formula; space group; theory; energy of mixing from CuC2NH2Br and CuC2NH2I in the P-1 structure [meV/atom]
Cu2C4N2H4IBr; P1, #1; BEEF-vdW; 1.982